Formula; Space group; Functional; Lowest optical phonon at the zone centre (negative if imaginary) [cm⁻¹]
Ti3ZrN2; Imma, orthorhombic; DFT-r2SCAN; 68.79